{"formula": "Li2MgCl4", "sg": "I-4, tetragonal", "xc": "PBE", "magnetic moment per atom [Bohr magnetons per atom]": 0.00}
{"formula": "Th6CuGe2", "sg": "I4/mcm", "xc": "r²SCAN", "crystallographic density Dx [g/cm3]": 10.91, "cohesive energy [eV per atom]": 5.66, "density of states at the Fermi level [per eV per atom]": 1.02}